Calculated properties

β-Si3N4(0001) with 6.0 NH2 and 6.0 NH per nm², etch step (*N)2(*NH)SiCl + HCl(g) → (*N)(*NH)SiCl2 + *NH (HCl breaking the Si-N back bond (to *N)), 1.50 nm² cell
functional: rev-vdW-DF2//r2SCAN+rVV10
remark: not checked against measurements; a proton is already shared or passed in the adsorbed state
reactant adsorption energy (negative if bound): -1.04 eV

hydroxylated α-cristobalite SiO2(101) with 4.9 single silanols per nm², reaction O-Co(C5H5)* + MeOH → O-Co(OMe)* + CpH (co-reactant's ligand exchange; following O-H* + CoCp2 → O-Co(C5H5)* + CpH; the grafted Co is bonded to one O and one OH of the surface), 1.63 nm² cell
functional: RPBE//r2SCAN+rVV10
remark: r2SCAN+rVV10 missed its lab check on barriers; a spin crossing wasn't calculated; its electronic state is in doubt; the reference surface isn't in its lowest form; the reference surface relaxed to a lower form
activation barrier from the adsorbed state: 1.48 eV
energetic span of the reaction path, desorption included (largest rise from any state to a later one): 1.48 eV